formula & symmetry & system & functional & calculated electronic band gap [eV] \\
\hline
Ag$_{4}$SiGeS$_{6}$ & #8 & - & LDA & 0.78 \\
MgSn$_{2}$O$_{3}$ & #12 & (001) biaxial strain, ε = -2% & HSE06+D3 & 2.19 \\